SnGe2 (P6/mmm) by MACE-MPA-0 (machine-learned potential) → bulk modulus 58 GPa
LuB4 (P4/mbm) by DFT (PBE) (remark: doubtful: it includes the strain energy of another functional's geometry) → formation enthalpy -0.54 eV/atom
Bi3Sb (Pm), +0.75% uniaxial strain along [001] by DFT (PBEsol) → lattice parameter a 4.637 Å, b 4.467 Å, cell parameter along the c axis 6.510 Å, density ρ 9.236 g/cm³, average distance from each atom to its closest neighbor 3.011 Å, shortest Sb–neighbor distance in the first coordination shell 2.988 Å
ScCu2GaO4 (C2/m) by SevenNet-0+D3(BJ) (machine-learned potential) → atomic volume 12.0 Å³ per atom
ordered NbAs0.5P0.5 (Pc) by PW91 → calculated electronic band gap 0.00 eV
ordered WSe1.5Te0.5 (P-3m1) by rVV10 → atomic volume 22.6 Å³ per atom
Ir2Pt2GeSi3 (Pm), +2% biaxial strain in the (001) plane by r2SCAN meta-GGA → atomic volume 15.4 Å³ per atom
Ni2H (R-3m), +1% uniaxial strain along [0001] by DFT (PBE) → atomic volume 8.0 Å³ per atom
MgSnO3 (R-3), R-3 order with 62% unlike pairs by DFT (PBEsol) → ΔE relative to the R-3 ordered structure (25% unlike pairs) 106.3 meV atom⁻¹
Mg3Na2P2S (P4/mmm), on the lattice of Mg3Ag2P2S by r2SCAN+D4 → average DOS within approximately ±0.2 eV of the Fermi level 0.192 states/eV per atom
GaAl5P6 (Cm) by PET-MAD-S 1.6 (machine-learned potential) → atomic volume 20.5 Å³ per atom
W4S3Se4Te (Cm) by PET-OMAD-S+D3(BJ) (machine-learned potential) (remark: without LO-TO splitting) → top zone-centre optical mode 406 cm^-1
Co2CS (Pmn21), on the lattice of Co2CSe by revPBE → average DOS within approximately ±0.2 eV of the Fermi level 0.794 states/eV per atom
Ta5Ti2Ru7 (P4/mmm), +1.5% biaxial strain in the (001) plane by DFT (PBEsol) → average DOS within approximately ±0.4 eV of the Fermi level 0.906 states/eV per atom, strain-induced change in total energy 4.828 meV atom⁻¹, average in-plane stress (σxx + σyy)/2 (tensile > 0) 3.611 GPa
SnHfSiO6 (P2), -1% uniaxial strain along [010] by DFT (PBEsol) → first-shell Si bond distance (max.) 1.625 Å, average lateral strain 0.455 %
MnFeCo2 (P2/m), +2.4% biaxial strain in the (010) plane, other dimensions held by DFT (PBEsol) → ⟨vF⟩ 2.569 10⁵ m/s, electron spin polarization in an energy window around EF -3.21 %, largest on-site spin moment 2.570 μ_B, average in-plane stress (σxx + σyy)/2 (tensile > 0) 9.195 GPa
Ti3AlC2 MAX phase by r2SCAN+rVV10 (remark: doubtful: it includes the strain energy of another functional's geometry) → formation enthalpy -0.91 eV/atom
AgCuHgI4 (P222), +1% biaxial strain in the (001) plane by GFN1-xTB (tight binding) → strain-induced change in total energy 0.671 meV atom⁻¹, average in-plane stress (σxx + σyy)/2 (tensile > 0) 0.294 GPa
Cd2SnMgO4 (P4mm), at 7.5 GPa by HSE03 → calculated electronic band gap 1.16 eV
GeTe (Ibam) by r2SCAN+rVV10 → total energy with respect to the NaCl-type structure 129.0 meV atom⁻¹
SrSc2NbO6 (R32) by DFT (PBE) → atomic volume 13.1 Å³ per atom
Mn2CoPd (P4/mmm) by PET-OMat-S (machine-learned potential) (remark: without LO-TO splitting) → top zone-centre optical mode 274 cm^-1
Al2NP (Pmn21) by PBE+D3(BJ) (remark: doubtful) → directionally averaged hole effective mass (harmonic mean) 0.364 m0
Pb2SSe (P4/nmm) by PET-MAD-S 1.6 (machine-learned potential) → formation enthalpy -0.69 eV/atom
AsSbSeTe2, sheet by DFT (PBEsol) (remark: doubtful) → ionization potential 4.85 eV
Mg3NF3 (Pm-3m) by WC → calculated electronic band gap 3.71 eV
Na6MnTe4 (P63mc), spins alternating (0001) planes by DFT (PBEsol) → calculated electronic band gap 1.58 eV
ordered Ga0.5Sc0.5N (R3m) by PET-OMat-S (machine-learned potential) (remark: without LO-TO splitting) → top zone-centre optical mode 622 cm^-1
ordered CdSe0.5Te0.5 (Pmn21) by DFT (PBEsol) → directionally averaged hole effective mass (harmonic mean) 0.120 m0
BaCaTi2O6 (P4/mmm), +0.75% uniaxial strain along [100] by DFT (PBEsol) → strain-induced change in total energy 0.493 meV atom⁻¹, σ_uniaxial (tensile > 0) 1.954 GPa
Hf4Co7Ge6 (Im-3m), -4.5% biaxial strain in the (001) plane by PET-MAD-S 1.6 (machine-learned potential) → atomic volume 13.1 Å³ per atom
KLiSnN2 (P-4m2) by PET-OMat-S (machine-learned potential) → lowest zone-center optical phonon frequency (negative if imaginary) 86.68 cm^-1